rMS-RPBEl gives a neutral La vacancy (next to 10 La and 2 Mg) in La7Mg in Fm-3m (32-atom supercell) a DOS within ~0.4 eV of EF of 1.371 states/eV per atom.